Computed values

Compound & Space group & System & Functional & Result \\
\hline
As2 Ca3 Cd1 S2 Zn1 & R-3m & - & r²SCAN+rVV10 & volume 23 Å³/atom \\
Mg2PdO4 (magnesium palladium oxide) & Imma & - & a fit to the RPA's screening (on r²SCAN's bands) & inverse range of the screening 1.36 Å⁻¹ \\
RuOs3P8 (ruthenium osmium phosphide) & P2/m & - & r2SCAN meta-GGA & density 8.64 g/cm³; energy above competing phases -1 meV/atom; cohesive energy 5.44 eV/atom \\
Os4ZnGa6Si (osmium zinc gallium silicide) & P2 & - & r2SCAN meta-GGA & volume 14 Å³/atom \\
K3InAs2 (potassium indium arsenide) & Ibam & - & r²SCAN+rVV10 & volume 33 Å³/atom \\
HfZrSe4 (hafnium zirconium selenide) & Pmc21 & - & HSE06 hybrid DFT & calculated least direct gap 1.12 eV \\
In15GaO24 (indium gallium oxide) & R-3 & - & r2SCAN meta-GGA & density 7.01 g/cm³; energy above competing phases 9 meV/atom; cohesive energy 4.51 eV/atom \\
ThHf2O6 & P-31m & - & PBE0 & formation energy -3.7 eV/atom \\
neodymium pyrogermanate (Nd2Ge2O7) & Fd-3m & (4 1 1) surface & r2SCAN meta-GGA & work function 5.6 eV \\
Mo5As4 (molybdenum arsenide) & I4/m & - & r2SCAN meta-GGA & density 8.49 g/cm³; energy above competing phases -74 meV/atom; cohesive energy 4.71 eV/atom; states at Fermi level 0.41 per eV per atom \\
PbAl4O7 (lead aluminum oxide) & C2/c & - & r2SCAN meta-GGA & density 4.46 g/cm³; energy above competing phases 32 meV/atom; cohesive energy 6.02 eV/atom \\
Al16 Cu15 In1 S16 Te16 & P1 & without spin polarization & B3LYP & calculated band gap 2.0 eV \\
Al1 Ga1 Mg1 O24 Si10 & P1 & - & GGA-PBEsol & shear modulus 19 GPa; Young's modulus 50 GPa \\
Li4Zr9N12 & C2/m & - & r2SCAN meta-GGA & magnetic moment 0.0 μB/atom \\
Cl6 Ga1 K1 Na1 Rb1 & P21 & - & r2SCAN meta-GGA & volume 27 Å³/atom \\
Mg6TiO8 (magnesium titanium oxide) & Fm-3m & - & HSE06 hybrid DFT & calculated least direct gap 5.59 eV; density 3.57 g/cm³; energy above competing phases 29 meV/atom \\
LiScGeO4 & P4122 & - & r2SCAN meta-GGA & volume 10 Å³/atom \\
TiNb3Al8 & P4/mmm & - & r2SCAN meta-GGA & shear modulus 102 GPa; Young's modulus 244 GPa \\
Cu1 Ge12 P3 Si16 & P1 & - & derived from HSE06, and from the study of doping limits (r²SCAN, against HSE06's band edges) & span between the two doping limits -0.88 eV \\
intermetallic Sr3LaAl8 & R3m & point defect N_i & r2SCAN meta-GGA & binding energy of one added N atom 1.01 eV; volume that one added N atom takes up 11.5 Å³; change of the cell's net moment with one N atom added 0.00 μB \\
Al1 As2 Cu5 K1 Ni1 & R3m & - & r2SCAN meta-GGA & shear modulus 28 GPa; Young's modulus 76 GPa \\
VFeBi & F-43m & - & r2SCAN meta-GGA & bulk modulus 71 GPa \\
magnesium sesquicarbide (Mg2C3) & C2/m & point defect H_i & r²SCAN, against HSE06's band edges & defect's donor level, below the conduction-band bottom 0.77 eV; defect's deepest level, from the nearer band edge 0.77 eV; formation energy of interstitial H⁺ at the valence-band top 0.54 eV \\
cesium metatitanate (Cs2TiO3) & Cmcm & - & r²SCAN+rVV10 & bulk modulus 40 GPa \\